Simulation summary

Formula & Symmetry & System & experiment & Functional & Remark & Result \\
\hline
TaNiGa & F-43m & -2% biaxial strain in the (001) plane & - & MS-PBEl & - & strain-induced change in total energy 14.07 meV atom⁻¹; mean in-plane stress (negative in compression) -7.183 GPa \\
Ti$_{3}$C$_{2}$ & R-3c, no. 167 & - & - & GGA-PBEsol & - & room-temperature resistivity 50.8 μΩ cm \\
BaSr$_{3}$Mg$_{2}$As$_{2}$P$_{2}$ & Cm, no. 8 & - & - & PET-OMAD-S (machine-learned potential) & - & compression modulus 41 GPa \\
Au$_{2}$TiAl & P4/mmm, no. 123 & - & - & r2SCAN+D3(BJ) & - & theoretical E$_{g}$ 0.00 eV \\
NbSi$_{4}$C$_{5}$ & I-4, no. 82 & - & - & PET-OMAD-S (machine-learned potential) & without LO-TO splitting & maximum zone-center phonon frequency (no LO-TO splitting) 792 cm-1 \\
Sc6WO12 & R-3 & - & - & HSE & - & theoretical minimum direct band gap 4.828 eV \\
2H-tungsten diselenide & - & [11-20] axis strained uniaxially by +1.5% & unstrained WSe2 (2H, P63/mmc): band gap = 1.2 eV (bulk, indirect) & HSEsol & - & theoretical E$_{g}$ 1.42 eV \\
TiSnO$_{4}$ & I4$_{1}$md, no. 109 & - & - & DFT-LDA & - & mean atomic volume 11.1 Å^3/atom \\
BaMnWO$_{6}$ & P312, no. 149 & [11-20] axis strained uniaxially by +1% & - & HSE & without LO-TO splitting & maximum zone-center phonon frequency (no LO-TO splitting) 819 cm-1 \\
LuCu$_{2}$O$_{4}$ & I4$_{1}$/a, no. 88 & - & - & HISS & - & magnetic moment 0.14 μ_B/atom \\
KNa$_{2}$SbO$_{4}$ & I-42m, no. 121 & - & - & DFT-LDA & - & formation energy from the elements -1.69 eV per atom \\
CsMg4As3 & P4/mmm & - & - & r²SCAN & - & mean atomic volume 27.0 Å^3/atom \\